Calculated properties

Compound, System, Method, Distance between the C-W neighbours that the load stretches most (at 0% strain) [Å], "Radius of the largest void, to the nearest nucleus (at 0% strain) [Å]"
C solute occupying an interstice in the Σ9 (114)/[11̄0] symmetric tilt GB of bcc W, "one C atom per 0.21 nm² of GB area, tension normal to the GB at 0 K, lateral lattice parameters fixed, 34-site bicrystal, minimum width 4.5 Å, GB spacing 13 Å, strain relative to the length of the clean bicrystal", DFT (r2SCAN), 2.27, 1.9